DFT results

LDA on PBEsol geometries run on CoSi (P213), randomly placed interstitial N atoms, 3.1 per 100 lattice sites, begun with parallel moments finished: density of states at the Fermi level = 0.23 states/(eV atom)
DFT-PBEsol run on cubic cobalt disilicide (Fm-3m), random distribution of Sb on the Si sublattice, concentration 18% on the silicon sublattice, 12.1 per 100 sites overall finished: density of states at the Fermi level = 0.29 states/(eV atom)